Formula & Symmetry & System & Method & Remark & Result \\
\hline
SrIrSi$_3$ & I4mm, #107 & - & r2SCAN meta-GGA & - & density 6.63 g/cm³; energy above competing phases -32 meV/atom; cohesive energy 5.23 eV/atom; states at Fermi level 0.35 per eV per atom \\
Mg$_2$Al$_2$Se$_5$ & P$\bar{3}$m1, #164 & - & TASK & - & computed excess of the least direct gap over the band gap in TASK 0.10 eV \\
Ce$_3$GeO$_8$ & I$\bar{4}$2m, #121 & - & r2SCAN meta-GGA & - & bulk modulus 166 GPa \\
Ti$_3$Zn$_2$Ga & Cmmm, #65 & wavelength: 555, thickness: 200 & DFT (PBEsol) & - & least plasma energy over polarisations 3.18 eV; ratio of the second-greatest to the greatest of the three principal plasma energies 1; reflectance at 555 nm 52 %; plasmonic quality −ε1/ε2 at 555 nm 0.00; lightness L* 77; redness a* 0.00 \\
Hf$_2$NbAl & Cmcm, #63 & - & r2SCAN meta-GGA & - & net moment 0.0 μB per atom \\
LaIn$_3$N$_4$ & Cm, #8 & - & r2SCAN meta-GGA & - & net moment 0.0 μB per atom \\
Zn$_2$CoV$_2$O$_8$ & Cmce, #64 & - & HSE06, on the structure from r²SCAN+U, of the electrons alone, at long wavelengths & - & refractive index 2.093; birefringence 0.019 \\
Ga$_6$Se$_7$ & P2$_1$/m, #11 & wavelength: 570, thickness: 1500, diameter: 20, bias: 2, gap: HSE06, bands: hse06 & HSE06, with r²SCAN's spin-orbit correction & - & computed band gap in the photodiode 1.28 eV \\
ScPtSn & P$\bar{6}$2c, #190 & - & r2SCAN meta-GGA & - & bulk modulus 130 GPa \\
HfZrRu$_2$ & Fm$\bar{3}$m, #225 & - & Eliashberg theory (on r²SCAN's linear response, with PBEsol's spin-orbit correction) & - & Sommerfeld coefficient γ in r2SCAN, with any correction for spin-orbit coupling 2.15 mJ/(mol K²); superconducting temperature by anisotropic Eliashberg theory in r2SCAN, with any correction for spin-orbit coupling 0.0 K; electron-phonon coupling λ 0.13; superconducting temperature by isotropic Eliashberg theory 0.0 K; product of λ and the phonons' mean square energy in r2SCAN, with any correction for spin-orbit coupling 62 meV²; logarithmic mean energy of the phonons that couple in r2SCAN, with any correction for spin-orbit coupling 20.1 meV \\
AgMg$_2$InSe$_4$ & Cm, #8 & temperature: 300 & HSE06 hybrid DFT & - & lattice thermal conductivity along c at 300 K by the Boltzmann equation in HSE06 1.62 W/(m K) \\
(151)-oriented Zr$_2$CuGe$_4$ surface & Cmcm, #63 & - & r2SCAN meta-GGA & - & surface energy 1.5 J/m² \\
LiTaO2 & P63/mmc & - & the Bethe-Salpeter equation (on r²SCAN's bands) & - & binding energy of the lowest singlet exciton by the Bethe-Salpeter equation 0.197 eV; height of the lowest singlet exciton above the lowest triplet 65.4 meV; best-polarised oscillator strength of the first bright exciton 3.0 per nm³; total oscillator strength of the first bright exciton 2.03 per nm³; separation of the lowest singlet from the first that isn't dark 0.000 meV; height of the first bright exciton above the lowest singlet 0.000 meV \\
HgGa$_4$As$_4$S & R3m, #160 & - & r2SCAN meta-GGA & - & energy of formation -0.4 eV per atom \\
CoPdSb$_2$ & P$\bar{3}$m1, #164 & - & r²SCAN+rVV10 & - & largest atomic moment 0.52 μB; magnetisation 0.00 T; size of the spin polarisation at Fermi level 0.00 %; lead of parallel spins over the best other order -8 meV per magnetic atom \\
Ba$_2$NbO$_4$ & I4/mmm, #139 & - & r2SCAN meta-GGA & - & bulk modulus 122 GPa \\
La$_2$MgGeO$_6$ & P2$_1$/c, #14 & - & DFT (PBEsol) & - & net moment 0.0 μB per atom \\
Nd$_3$MnBi$_5$ & P6$_3$/mcm, #193 & - & r²SCAN+rVV10 & - & density 9.86 g/cm³; energy above competing phases 76 meV/atom; states at Fermi level 0.37 per eV per atom \\
HfSeS & P3m1, #156 & - & HSE06+D3 & - & energy of formation -1.7 eV per atom \\
BiMnGaO5 & Pbam & - & r²SCAN+U & - & free path beyond which half of the heat is carried at 300 K by the Boltzmann equation in r2SCAN+U 40.4 nm; share of the heat-carrying phonons' scattering that is by four-phonon collisions at 300 K by the Boltzmann equation in r2SCAN+U 8.4 % \\
NdAlGe & I41md & (112) surface & r2SCAN meta-GGA & - & surface energy 1.0 J/m² \\
Zr$_3$SnO$_8$ & P$\bar{4}$3m, #215 & - & r2SCAN meta-GGA & without LO-TO splitting & top optical phonon 726 cm⁻¹ \\
InGa$_7$N$_8$ & Cm, #8 & - & r²SCAN+rVV10 & - & net moment 0.0 μB per atom \\
Mg$_3$ZnO$_4$ & Cm, #8 & - & HSE06 hybrid DFT & - & net moment 0.0 μB per atom \\
ZnGa$_2$GeN$_4$ & I$\bar{4}$2m, #121 & - & r2SCAN meta-GGA & - & energy of formation -0.5 eV per atom \\
Pb$_5$Bi$_2$Te$_8$ & P$\bar{3}$m1, #164 & gap: own, wavelength: 589, thickness: 500 & r2SCAN meta-GGA & - & computed height of the onset of absorption above the band gap 0.22 eV; computed Kane energy of the transition across the least direct gap 0.39 eV; refractive index at 589 nm 7.45; birefringence at 589 nm 0.213 \\
GdInSe2 & R-3m & - & Boltzmann equation in r²SCAN & - & mean width of the phonons, as a share of their frequency, at 300 K by the Boltzmann equation in r2SCAN 15.29 % \\
Ta$_2$Ga$_4$C$_5$ & R$\bar{3}$m, #166 & - & Meep, on r²SCAN & - & wire-grid extinction ratio at 365 nm 23.5 dB; wire-grid transmittance at 365 nm 67 % \\
CdZn$_4$Se$_5$ & I$\bar{4}$, #82 & - & r²SCAN+rVV10, quasi-harmonic to first order & - & mean linear thermal expansion at 300 K by r2SCAN 6.6 10⁻⁶/K; mean linear thermal expansion from 300 to 1000 K by r2SCAN 7.1 10⁻⁶/K; mean Grüneisen parameter at 300 K by r2SCAN 0.76; thermal pressure coefficient at 300 K by r2SCAN 1.27 MPa/K \\
(103)-oriented MnFeAl surface & P4/nmm, #129 & - & r2SCAN meta-GGA & - & surface energy 1.8 J/m² \\
Pr$_3$SbTe$_2$ & Immm, #71 & - & r²SCAN+rVV10 & - & shear modulus 30 GPa; Young's modulus 78 GPa \\
MnCo$_3$Si$_4$ & R3, #146 & - & r2SCAN meta-GGA & only rough, in a semimetal & ratio of the second-greatest to the greatest of the three principal plasma energies 0.41 \\